Calculated properties

Within r²SCAN molecular dynamics, the Mg recoil in MgO [#225] (primary knock-on atom with 6 bonds to O, initial kinetic energy 39.1 eV, directed along [-0.03 0.87 1], 41° from head-on with a bonded neighbor, aimed 0.2 Å wide of the Mg atom 3.0 Å ahead, one 184-atom simulation at 0 K) (remark: may depend on the cell's size, as an interstitial ended nearer an image of its vacancy) is found to have a number of vacant Mg sites left of 1, a number of vacant O sites left of 0.00, a number of atoms left out of place (interstitial, shifted or on another element's site) of 1, a number of atoms that took a like atom's site of 3 and a final distance of the struck atom from its site of 2.9 Å.